crystal	symmetry	method	net moment [μB per atom]
monoclinic CrRuB$_8$ (chromium ruthenium boride)	P2$_1$/c	r2SCAN	0.00